## Cs2AgSc3F12 (R-3m)
r²SCAN shifted to the HSE06 gap results
refractive index at long wavelengths: 1.49
electronic permittivity: 2.22
refractive index at 589 nm: 1.50
birefringence at long wavelengths: 0.047
birefringence at 589 nm: 0.050
Abbe number: 71

## Y2Pd3Zn (P63/mmc)
r2SCAN meta-GGA results
permittivity at 633 nm (ε1): -4.2
permittivity at 633 nm (ε2): 20

## Pd6AuBi (Fm-3m)
r2SCAN meta-GGA results
plasma frequency: 2.83 eV
rms Fermi velocity: 2.90 ×10⁵ m/s
resistivity times mean free path: 20.8 ×10⁻¹⁶ Ω m²

## Pb3Te2At2 (C2/m)
r²SCAN+rVV10 results
electrons per atom (filled shells, Pb 6s): 2.0
band centre from the valence band top (filled shells, Pb 6s): -7.60 eV
electrons per atom (filled shells, Pb 6p): 1.8
electrons per atom (filled shells, Te 5s): 1.8
band centre from the valence band top (filled shells, Te 5s): -10.50 eV
electrons per atom (filled shells, Te 5p): 4.4

## Sr2Cu2In (C2/c)
r2SCAN meta-GGA results
interband ε2 (3 eV): 5.4
interband ε2 (5 eV): 4.2

## Ag4Au4Sn (I4/mmm)
r2SCAN meta-GGA results
states at Fermi level with spin-orbit coupling: 0.27 per eV per atom

## Ho2Te4O11 (C2/c)
r2SCAN meta-GGA results
nearest neighbours (Te–O): 1.84 Å
nearest neighbours (Ho–O): 2.24 Å

## Na3LiTh2Se6 (C2/m)
r²SCAN+rVV10 results
mean Bader basin volume (Na): 9.7 Å³
mean Bader basin volume (Li): 4.4 Å³
mean Bader basin volume (Th): 21.7 Å³
mean Bader basin volume (Se): 39.6 Å³

## K2Cd2PuTe4 (C2/m)
HSE06 hybrid DFT results
calculated band gap: 0.47 eV

## Eu5In2Sb6 (Pbam)
r²SCAN+rVV10 results
calculated band gap with spin-orbit coupling: 0.00 eV

## W2CoRh (I4/mmm)
r2SCAN meta-GGA results
electrons per atom (filled shells, W 5d): 5.0
band centre from the Fermi level (filled shells, W 5d): -3.10 eV
electrons per atom (filled shells, Co 3d): 7.8
band centre from the Fermi level (filled shells, Co 3d): -2.08 eV
electrons per atom (filled shells, Rh 4d): 8.2
band centre from the Fermi level (filled shells, Rh 4d): -3.51 eV

## Ag2TcCl4F2 (C2/m)
r²SCAN+rVV10 results
mean electron mass: 8.30 m_e

## Ca2TiSiO6 (Fm-3m)
r2SCAN meta-GGA results
mean electron mass: 1.40 m_e

## TiFePt6 (P4/mmm)
r2SCAN meta-GGA results
remark: metallic, and in good metals electrons carry most of the heat
bulk over shear modulus: 2.40
longitudinal sound speed: 4.71 km/s
transverse sound speed: 2.44 km/s
mean sound speed: 2.73 km/s
Debye temperature: 331 K
minimum lattice thermal conductivity: 0.88 W/(m K)

## cubic perovskite rubidium lead trichloride
GW (G0W0 from r²SCAN) results
calculated least direct gap: 3.85 eV
quasiparticle weight at valence top: 0.80
quasiparticle weight at conduction bottom: 0.82
calculated band gap with spin-orbit coupling: 2.55 eV
calculated least direct gap with spin-orbit coupling: 2.55 eV

## Ba5PdAu2N (Cmc21)
r2SCAN meta-GGA results
volume: 33.9 Å³/atom